Calculated properties

DFT (r2SCAN) gives Mn at the Σ11 (113)[1-10] symmetric tilt grain boundary in fcc Cu (most stable site, one solute atom per 0.85 nm²) a nearest Cu neighbor distance of the Mn solute of 2.56 Å, a q_Bader of the Mn solute of 0.72 e, a m_Hirshfeld of the Mn solute of 3.97 μ_B and a Voronoi cell volume of the Mn solute of 12.6 Å^3.